Relaxed structures from a DFT study of SiHCl3 adsorbed on Ru/Si-terminated CsCl-type RuSi(110) precovered with 7.2 Cl per nm²

They can include metastable forms and reference structures, such as a clean host or a free molecule. Learned potentials proposed many of the starting structures, and made any amorphous part.

A slab (Cl10HRu32Si33), relaxed in rev-vdW-DF2 with the first 32 atoms held:
76
Lattice="10.1525 0 0 -3.3842 9.5719 0 0 0 25" pbc="T T F"
Ru 0.846 1.196 6
Si 3.384 1.196 6
Ru 5.922 1.196 6
Si 8.46 1.196 6
Si 0 3.59 6
Ru 2.538 3.59 6
Si 5.076 3.59 6
Ru 7.614 3.59 6
Ru -0.846 5.982 6
Si 1.692 5.982 6
Ru 4.23 5.982 6
Si 6.768 5.982 6
Si -1.692 8.375 6
Ru 0.846 8.375 6
Si 3.384 8.375 6
Ru 5.922 8.375 6
Si 0 0 8.072
Ru 2.538 0 8.072
Si 5.076 0 8.072
Ru 7.614 0 8.072
Ru -0.846 2.393 8.072
Si 1.692 2.393 8.072
Ru 4.23 2.393 8.072
Si 6.768 2.393 8.072
Si -1.692 4.786 8.072
Ru 0.846 4.786 8.072
Si 3.384 4.786 8.072
Ru 5.922 4.786 8.072
Ru -2.538 7.179 8.072
Si 0 7.179 8.072
Ru 2.538 7.179 8.072
Si 5.076 7.179 8.072
Ru 4.224 5.985 10.045
Ru 5.929 8.369 10.027
Ru 0.874 1.222 10.07
Ru 5.929 1.213 10.05
Ru 2.528 3.603 10.102
Ru 7.643 3.575 10.094
Ru -0.845 5.994 10.111
Si 6.757 6.009 10.145
Ru 0.846 8.387 10.092
Si 3.392 1.182 10.181
Si 8.492 1.164 10.182
Si 0.009 3.565 10.214
Si 5.056 3.595 10.161
Si 1.691 5.976 10.185
Si -1.726 8.409 10.244
Si 3.392 8.37 10.171
Ru 4.288 2.367 12.104
Ru 5.913 4.843 12.06
Ru 2.527 7.19 12.108
Ru 7.531 7.174 12.142
Ru 4.235 9.568 12.089
Ru 2.541 0.046 12.187
Ru 9.288 2.272 12.181
Si 1.597 2.352 12.212
Si 6.692 2.39 12.245
Si -1.661 4.719 12.165
Ru 0.884 4.786 12.162
Si -0.044 7.161 12.296
Si 3.381 4.698 12.352
Si 5.04 7.207 12.367
Si 1.692 9.535 12.364
Si -3.295 9.516 12.872
Cl 7.42 5.486 14.155
Cl 7.752 2.143 14.252
Cl 0.47 6.091 14.305
Cl 3.774 3.611 14.36
Cl 3.982 7.252 14.386
Cl 0.522 9.529 14.383
Cl 6.779 9.391 14.981
H 2.44 1.495 16.234
Cl 0.227 3.364 16.373
Si 1.736 2.292 17.254
Cl 3.046 3.592 18.134
Cl 0.939 1.05 18.667

A slab (Cl10HRu32Si33), relaxed in rev-vdW-DF2 with the first 32 atoms held:
76
Lattice="10.1525 0 0 -3.3842 9.5719 0 0 0 25" pbc="T T F"
Ru 0.846 1.196 6
Si 3.384 1.196 6
Ru 5.922 1.196 6
Si 8.46 1.196 6
Si 0 3.59 6
Ru 2.538 3.59 6
Si 5.076 3.59 6
Ru 7.614 3.59 6
Ru -0.846 5.982 6
Si 1.692 5.982 6
Ru 4.23 5.982 6
Si 6.768 5.982 6
Si -1.692 8.375 6
Ru 0.846 8.375 6
Si 3.384 8.375 6
Ru 5.922 8.375 6
Si 0 0 8.072
Ru 2.538 0 8.072
Si 5.076 0 8.072
Ru 7.614 0 8.072
Ru -0.846 2.393 8.072
Si 1.692 2.393 8.072
Ru 4.23 2.393 8.072
Si 6.768 2.393 8.072
Si -1.692 4.786 8.072
Ru 0.846 4.786 8.072
Si 3.384 4.786 8.072
Ru 5.922 4.786 8.072
Ru -2.538 7.179 8.072
Si 0 7.179 8.072
Ru 2.538 7.179 8.072
Si 5.076 7.179 8.072
Ru 0.894 1.206 10.034
Ru 5.944 1.252 10.042
Ru 0.861 8.358 10.031
Ru 2.561 3.607 10.079
Ru 7.625 3.624 10.132
Ru -0.863 6.02 10.099
Ru 4.271 5.984 10.089
Ru 5.878 8.38 10.051
Si 3.433 1.167 10.198
Si 8.483 1.153 10.209
Si -0.003 3.593 10.166
Si 5.071 3.63 10.218
Si 1.712 5.984 10.188
Si 6.79 6.013 10.244
Si -1.709 8.404 10.22
Si 3.341 8.408 10.228
Ru -0.738 2.265 12.119
Si 1.686 2.31 12.095
Si 6.717 2.378 12.108
Ru 0.781 4.814 12.101
Si 5.071 7.237 12.147
Ru -0.655 9.507 12.148
Ru 7.437 0.072 12.193
Ru 4.168 2.452 12.161
Ru 2.603 7.1 12.161
Ru 7.504 7.38 12.186
Ru 5.973 4.795 12.259
Si -0.088 7.115 12.309
Si 8.467 4.635 12.368
Si 3.291 4.716 12.472
Si 10.128 0.028 12.985
Si 1.681 9.546 12.952
Cl 8.82 3.274 14.334
Cl -1.368 6.804 14.311
Cl 2.084 4.525 14.425
Cl 1.609 0.44 14.478
Cl 4.746 1.628 14.505
Cl 1.948 7.941 14.537
Cl 5.054 9.409 14.516
Cl 5.988 4.697 14.866
H 4.085 6.842 15.404
Si 5.023 6.023 16.182
Cl 6.46 7.149 17.08
Cl 4.084 4.86 17.563

A slab (Cl10HRu32Si33), relaxed in rev-vdW-DF2 with the first 32 atoms held:
76
Lattice="10.1525 0 0 -3.3842 9.5719 0 0 0 25" pbc="T T F"
Ru 0.846 1.196 6
Si 3.384 1.196 6
Ru 5.922 1.196 6
Si 8.46 1.196 6
Si 0 3.59 6
Ru 2.538 3.59 6
Si 5.076 3.59 6
Ru 7.614 3.59 6
Ru -0.846 5.982 6
Si 1.692 5.982 6
Ru 4.23 5.982 6
Si 6.768 5.982 6
Si -1.692 8.375 6
Ru 0.846 8.375 6
Si 3.384 8.375 6
Ru 5.922 8.375 6
Si 0 0 8.072
Ru 2.538 0 8.072
Si 5.076 0 8.072
Ru 7.614 0 8.072
Ru -0.846 2.393 8.072
Si 1.692 2.393 8.072
Ru 4.23 2.393 8.072
Si 6.768 2.393 8.072
Si -1.692 4.786 8.072
Ru 0.846 4.786 8.072
Si 3.384 4.786 8.072
Ru 5.922 4.786 8.072
Ru -2.538 7.179 8.072
Si 0 7.179 8.072
Ru 2.538 7.179 8.072
Si 5.076 7.179 8.072
Ru 2.541 3.594 10.014
Ru 4.233 5.988 10.041
Ru 0.83 1.173 10.059
Ru 5.988 1.161 10.12
Si 5.079 3.593 10.121
Ru 7.648 3.592 10.111
Ru -0.892 6.026 10.095
Si 1.69 5.99 10.118
Ru 0.834 8.415 10.113
Ru 5.938 8.391 10.094
Si 3.329 1.209 10.195
Si 8.485 1.175 10.227
Si 0.026 3.544 10.185
Si 6.731 6.018 10.244
Si -1.707 8.398 10.227
Si 3.442 8.362 10.256
Ru 0.885 4.786 12.047
Ru 4.218 2.438 12.054
Ru 5.873 4.742 12.101
Si 3.366 4.762 12.078
Ru 2.508 7.117 12.104
Si 0.033 0.053 12.215
Ru 2.52 0.095 12.186
Si 6.816 2.321 12.188
Ru -0.758 2.404 12.18
Si -0.089 7.191 12.199
Si 8.423 4.816 12.266
Ru 7.599 7.186 12.262
Si 1.712 9.539 12.277
Ru 4.251 9.535 12.305
Si 1.762 2.489 12.84
Si 4.902 6.934 12.877
Cl 5.74 3.057 14.138
Cl 0.962 6.44 14.124
Cl 3.968 0.032 14.293
Cl -1.299 3.795 14.253
Cl -2.361 7.24 14.622
Cl 7.444 0.179 14.898
Cl 1.941 2.765 14.94
Cl 4.548 6.457 14.919
H 0.175 0.438 15.28
Si 9.142 0.4 16.154
Cl 8.862 2.133 17.185
Cl 5.788 8.443 17.486

A slab (Cl10HRu32Si33), relaxed in rev-vdW-DF2 with the first 32 atoms held:
76
Lattice="10.1525 0 0 -3.3842 9.5719 0 0 0 25" pbc="T T F"
Ru 0.846 1.196 6
Si 3.384 1.196 6
Ru 5.922 1.196 6
Si 8.46 1.196 6
Si 0 3.59 6
Ru 2.538 3.59 6
Si 5.076 3.59 6
Ru 7.614 3.59 6
Ru -0.846 5.982 6
Si 1.692 5.982 6
Ru 4.23 5.982 6
Si 6.768 5.982 6
Si -1.692 8.375 6
Ru 0.846 8.375 6
Si 3.384 8.375 6
Ru 5.922 8.375 6
Si 0 0 8.072
Ru 2.538 0 8.072
Si 5.076 0 8.072
Ru 7.614 0 8.072
Ru -0.846 2.393 8.072
Si 1.692 2.393 8.072
Ru 4.23 2.393 8.072
Si 6.768 2.393 8.072
Si -1.692 4.786 8.072
Ru 0.846 4.786 8.072
Si 3.384 4.786 8.072
Ru 5.922 4.786 8.072
Ru -2.538 7.179 8.072
Si 0 7.179 8.072
Ru 2.538 7.179 8.072
Si 5.076 7.179 8.072
Ru 0.83 1.179 10.029
Ru 2.568 3.601 10.016
Ru 5.967 1.198 10.073
Si 5.076 3.607 10.148
Ru 7.646 3.601 10.122
Ru -0.865 6.008 10.083
Ru 4.243 6.003 10.072
Ru 0.859 8.386 10.094
Ru 5.897 8.391 10.123
Si 3.366 1.229 10.193
Si 8.49 1.185 10.232
Si 0.032 3.532 10.17
Si 1.695 5.958 10.158
Si 6.776 6.009 10.215
Si -1.698 8.411 10.189
Si 3.365 8.379 10.22
Ru 2.51 0.101 12.112
Ru 4.253 2.463 12.095
Ru 0.859 4.699 12.062
Ru 5.855 4.794 12.124
Ru 2.463 7.138 12.131
Si 5.074 7.151 12.136
Si 6.809 2.34 12.186
Ru -0.764 2.383 12.172
Si 0.002 7.137 12.154
Ru -2.444 7.23 12.181
Ru 4.18 9.557 12.24
Si 8.402 4.873 12.293
Si 3.323 4.777 12.381
Si 1.641 9.519 12.429
Si 0.016 0.067 12.486
Si 1.752 2.379 12.813
Cl 5.802 3.121 14.16
Cl -1.11 3.888 14.23
Cl 2.989 5.921 14.356
Cl -2.947 8.365 14.365
Cl 0.561 9.422 14.367
Cl 4.095 9.554 14.598
Cl 1.847 2.517 14.922
Cl -0.133 6.489 16.419
Cl 6.791 5.642 16.662
Si -1.808 6.6 17.592
Cl -2.292 8.56 17.902
H -1.54 5.945 18.887

A slab (Cl10HRu32Si33), relaxed in rev-vdW-DF2 with the first 32 atoms held:
76
Lattice="10.1525 0 0 -3.3842 9.5719 0 0 0 25" pbc="T T F"
Ru 0.846 1.196 6
Si 3.384 1.196 6
Ru 5.922 1.196 6
Si 8.46 1.196 6
Si 0 3.59 6
Ru 2.538 3.59 6
Si 5.076 3.59 6
Ru 7.614 3.59 6
Ru -0.846 5.982 6
Si 1.692 5.982 6
Ru 4.23 5.982 6
Si 6.768 5.982 6
Si -1.692 8.375 6
Ru 0.846 8.375 6
Si 3.384 8.375 6
Ru 5.922 8.375 6
Si 0 0 8.072
Ru 2.538 0 8.072
Si 5.076 0 8.072
Ru 7.614 0 8.072
Ru -0.846 2.393 8.072
Si 1.692 2.393 8.072
Ru 4.23 2.393 8.072
Si 6.768 2.393 8.072
Si -1.692 4.786 8.072
Ru 0.846 4.786 8.072
Si 3.384 4.786 8.072
Ru 5.922 4.786 8.072
Ru -2.538 7.179 8.072
Si 0 7.179 8.072
Ru 2.538 7.179 8.072
Si 5.076 7.179 8.072
Ru 0.868 1.206 10.058
Ru 5.963 1.186 10.091
Ru 2.555 3.572 10.061
Ru 7.643 3.563 10.066
Ru -0.862 5.998 10.082
Ru 4.218 5.979 10.083
Ru 0.848 8.376 10.091
Ru 5.889 8.368 10.07
Si 3.405 1.188 10.189
Si -0.006 3.569 10.152
Si 5.082 3.579 10.152
Si 1.704 5.977 10.165
Si 6.779 5.994 10.164
Si -1.737 8.413 10.235
Si 3.37 8.388 10.219
Si 8.504 1.175 10.265
Ru 4.237 2.457 12.119
Ru 0.794 4.767 12.074
Ru 5.915 4.781 12.059
Si -0.003 7.185 12.123
Ru 2.486 7.17 12.138
Si 5.096 7.229 12.138
Ru 2.523 0.051 12.162
Si 1.733 2.366 12.245
Ru -0.828 2.454 12.181
Ru 7.559 7.198 12.158
Si 6.837 2.405 12.275
Si 3.353 4.8 12.311
Si 8.426 4.811 12.316
Ru 4.203 9.561 12.258
Si 1.648 9.533 12.459
Si -3.342 9.544 12.932
Cl 5.703 3.032 14.213
Cl 0.643 3.247 14.213
Cl 3.197 5.895 14.313
Cl 8.061 5.873 14.325
Cl 0.446 9.529 14.384
Cl 3.881 9.513 14.598
Cl -3.057 9.511 15.006
H 0.558 6.67 15.421
Si 0.595 6.685 16.895
Cl 2.256 7.69 17.529
Cl 0.651 4.756 17.579
Cl -1.082 7.611 17.608
